DFT results

| formula | symmetry | case | functional | work function [eV] |
|---|---|---|---|---|
| orthorhombic PtRh2V(100) surface | Ama2, no. 40 | film thickness 4.3 Å | DFT-r2SCAN | 5.14 |
| orthorhombic ordered Hf0.5Ti0.5NiSi(100) surface | Pmn21, no. 31 | film thickness 7.4 Å | DFT-PBEsol | 4.43 |
| Ba2ZnIn | - | (110) film, about 14 Å thick, with Ca for the outermost Ba | DFT-r2SCAN | 3.21 |
| orthorhombic Ga6Mn5(010) surface | Immm, no. 71 | film thickness 9.2 Å | DFT-PBEsol | 4.24 |
| Fe2Pd6Ag | C2/m | (100) surface, 8.1 Å film | DFT-HSE06 | 4.43 |
| hexagonal Zn4RhIrSi2(11-20) surface | P-6m2, no. 187 | film thickness 4.0 Å | HISS | 4.74 |
| tetragonal Al2GaMn(100) surface | I4/mmm, no. 139 | film thickness 3.7 Å | PBEsol+SOC | 4.06 |
| monoclinic tungsten diphosphide(010) surface | - | film thickness 4.7 Å | DFT-r2SCAN | 4.98 |